Simulation summary

formula, space group, theory, remark, result
rhombohedral Ba7Ti(BO3)6, "R-3, No. 148", DFT-HSE06, -, theoretical smallest direct gap 4.38 eV; theoretical electronic band gap Eg with SOC included 4.36 eV
orthorhombic SrDy2CuO5, "Pnma, No. 62", DFT-HSE06, 4f levels left out, theoretical smallest direct gap 3.85 eV
orthorhombic C4H10N2O2, "Pnma, No. 62", DFT-HSE06, -, theoretical smallest direct gap 6.12 eV; theoretical electronic band gap Eg with SOC included 6.12 eV
ussingite (Na2AlSi3O8(OH)), -, DFT-HSE06, -, theoretical smallest direct gap 6.54 eV; theoretical electronic band gap Eg with SOC included 6.52 eV